Calculated properties

## monoclinic Hg₃In₂Se₆ in C2, no. 5
r2SCAN+rVV10 results
bulk modulus B: 36 GPa

## TaSn2 in Fddd, (011) surface
RPBE results
O adsorption energy (RPBE): -1.36 eV

## PtHf6Mo11O48 in Cm
r2SCAN+rVV10 results
formation energy: -2.41 eV atom⁻¹

## tetragonal CaCu₂SnSe₄ in I-42m, no. 121
DFT (r2SCAN) results
volumetric mass density: 4.85 g cm⁻³
signed distance to the hull of all other phases (positive above): 105 meV atom⁻¹
cohesion energy: 3.65 eV atom⁻¹

## YMoB4 in Pbam
G0W0 with the Wannier-Mott model (from r2SCAN) results
remark: with the binding by the Wannier-Mott model
energy of the lowest-lying direct excitonic state at the G₀W₀+BSE level: 0.50 eV

## orthorhombic Rb₂CuTaTe₄ in Fddd, no. 70
hybrid DFT (HSE06) results
calculated energy gap: 1.54 eV

## orthorhombic AgSbSe₃ in Pnma, no. 62
r2SCAN+rVV10 results
net magnetic moment μ: 0.00 μB per atom

## Rh2TaGa in Fm-3m
DFT (r2SCAN) results
formation energy: -0.59 eV atom⁻¹

## orthorhombic Ho₃GeSe₂ in Immm, no. 71, no spin
r2SCAN+rVV10 results
average volume per atom: 23.6 Å³ per atom

## K2NiF4-type Rb₂MgF₄
DFT (r2SCAN) results
formation energy: -3.37 eV atom⁻¹

## Ti3CrCo2 in Cmmm
r2SCAN+rVV10 results
remark: 58% if the elements aren't told apart
Wulff area fraction of the main facet family: 33 %

## Au8Zn2Sb in R-3c, (10-14) surface
DFT (r2SCAN) results
workfunction: 4.74 eV

## Cd2Si2AsP3 in C2, (30-1) surface
the study of adsorption in HSE06 (starting from r2SCAN's structures) results
energy of adsorption of CO from the Heyd–Scuseria–Ernzerhof (HSE06) functional: -0.33 eV

## tetragonal PrNi₂Si₂(112) surface in I4/mmm, no. 139
the study of adsorption in HSE06+D4 (starting from r2SCAN's structures) results
energy of adsorption of hydrogen from D4-corrected HSE06: -0.646 eV

## orthorhombic BaZnIn in Pnma, no. 62
DFT (r2SCAN) results
volumetric mass density: 6.06 g cm⁻³
signed distance to the hull of all other phases (positive above): 45 meV atom⁻¹
cohesion energy: 2.39 eV atom⁻¹
DOS at the Fermi level: 0.77 per eV per atom

## orthorhombic Na₄SiSe₄ in Pnma, no. 62
r2SCAN+rVV10 results
bulk modulus B: 23 GPa